Simulation summary

Formula & Symmetry & Case & Method & Remark & Result & experimental value \\
\hline
CsRb₂NbSe₃Te & Cm & - & r²SCAN & - & low-frequency dielectric constant 7.5 & - \\
barium gallate (BaGa₂O₄) & Ama2 & - & r²SCAN+D4 & - & hole effective mass (harmonic mean over directions) 1.559 m_0; highest Γ-point phonon frequency of the simulation cell 808.6 cm-1 & - \\
PdAl2Se4 & P-42m & - & PET-OMAD-S (machine-learned potential) & - & atomic volume 23.4 Å³ per atom & - \\
Cu₂SnCl₆ & R3 & (0001) in-plane biaxial strain of +3%, no out-of-plane cell relaxation & rVV10 & without LO-TO splitting & highest optical phonon frequency at Γ 255 cm-1 & - \\
Fe3Ni2 & I4/mmm & - & LDA & - & density of states within about 0.4 eV of the Fermi energy 1.118 states/eV per atom; spin polarization near the Fermi level 3.75 %; largest atomic spin magnetic moment 2.364 μ_B & Fe0.6Ni0.4 (alloy, Fm-3m): ordered moment 2.44 μB (polycrystal, for Fe, 298 K, disordered, neutron scattering) \\
double perovskite Ba₂ScNbO₆ & Fm3̄m & - & r²SCAN & - & softest optical mode frequency at q = 0 (negative if unstable) 109.0 cm-1 & - \\
TlCu₃S₂ & C2/m & - & LDA & - & formation enthalpy -0.32 eV atom⁻¹ & formation enthalpy -145.8 kJ/mol (298 K, EMF) \\
ordered Zr₀.₇₅Ti₀.₂₅S₂ & R3̄m & - & r²SCAN & - & ρ 3.500 g/cm3; average nearest-neighbor distance 2.501 angstrom; lattice parameter a 7.382 angstrom; unit-cell parameter c 17.43 angstrom; Ti–neighbour distance averaged over the 6 closest atoms 2.455 angstrom; Zr–neighbour distance averaged over the 6 closest atoms 2.564 angstrom & - \\
MoGaSb & I4mm & - & r²SCAN+SOC & - & density of states within about 0.4 eV of the Fermi energy 0.194 states/eV per atom & - \\
TiLi2 & P6/mmm & - & HSE06 & - & density of states within about 0.2 eV of the Fermi energy 0.482 states/eV per atom; ⟨vF⟩ 4.893 10⁵ m/s; Hill-averaged shear modulus GH 19.76 GPa; isotropic Young's modulus in the Voigt–Reuss–Hill (VRH) scheme 50.52 GPa; elastic constant C11 70.75 GPa; elastic constant C12 17.07 GPa & - \\
GaAl₂N₂As & P2₁ & - & r²SCAN & - & formation enthalpy -0.88 eV atom⁻¹ & - \\
Rb₂BeO₂ & I4/mmm & - & LDA & - & effective mass of electrons 0.42 m_0 & - \\